compound & symmetry & case & theory & remark & result \\
\hline
Ga$_2$Fe$_2$O$_5$ & P-3m1 & - & r2SCAN+rVV10 & - & electronic DOS in a window of about ±0.2 eV centered on the Fermi energy 0.250 states/eV per atom; spin polarisation in the vicinity of the Fermi level -86.09 %; max. atomic spin moment m$_s$ 3.666 μB \\
Pb6S2SeTe3 & C2/m & +1.5% biaxial strain in the (001) plane & DFT (r2SCAN) & doubtful & index of refraction n for 589 nm light 6.308 \\
Ta$_2$FeInO$_8$ & Cm & - & DFT (PBEsol) & - & ΔE$_f$ -2.28 eV/atom \\
Ba2SrFeO6 & Fm-3m & - & DFT (r2SCAN) & - & lattice constant a 8.427 Å; ρ 5.707 g/cm^3; average nearest-neighbor distance 2.125 Å \\